Simulation summary

rev-vdW-DF2 run on MoBr adsorbed on Si-terminated tetragonal MoSi2(112) precovered with 7.3 Si per nm², 1.24 nm² cell (remark: the search may have missed a lower arrangement of the layer) finished: shortest bond from adsorbate Mo to surface Si = 2.45 Å, shortest bond from adsorbate Mo to surface Mo = 3.17 Å, Mo-Br bond length within the adsorbate = 2.48 Å